DFT results

Ni$_{2}$Al$_{3}$ (P$\bar{3}$m1, no. 164) (D5₁₃, shear plane (0001), shear direction [$\bar{1}$2$\bar{1}$0], other five stress components held at zero) was studied in r2SCAN (remark: the indices depend on the axes' setting, which may be turned 180° about c from the usual one), where its Al–Al distance for the most elongated Al–Al neighbor pair under 0% shear strain equals 2.723 Å, its Al–Al distance for the most elongated Al–Al neighbor pair under 1.4% shear strain equals 2.741 Å, its Al–Al distance for the most elongated Al–Al neighbor pair under 3.5% shear strain equals 2.769 Å, its Al–Al distance for the most elongated Al–Al neighbor pair under 7% shear strain equals 2.822 Å, its Al–Al distance for the most elongated Al–Al neighbor pair under 10.5% shear strain equals 2.883 Å and its Al–Al distance for the most elongated Al–Al neighbor pair under 14% shear strain equals 2.958 Å.